RPBE run on H2 adsorbed on bare Ru(0001), coverage 0.99 per nm², reacted: split into 2 × H (on Ru), 1 H-H bond opened (remark: the same calculation in r2SCAN+rVV10 missed its lab check; other products may be lower) finished: reactive adsorption energy from the gas (negative if exothermic) = -0.96 eV